Compound, Space group, Theory, Result
F–Si(μ-O)Si–NH₂ surface dimer (strain ε = −1%), -, PBE, sum of the strain and steric energies -0.17 eV per dimer; ionization potential (IP) 4.90 eV
"TiN: the TiN(001) surface with 1 O and 2 H added, and 1 Ti removed, structure da1e3b", -, our DFT code (PBEsol), E_rel (start = 0) -1.42 eV
CuAgI₂, P3m1, r2SCAN+D4, density ρ 6.23 g/cc; energy relative to competing phases 67 meV atom⁻¹
Si(CH₂)–NH–Si dimer capped with fluorine on the left and bromine on the right at +1.5% strain, -, "VASP (PBE, initial state)", 2p core-level shift (CLS) of the right-hand silicon atom 0.87 eV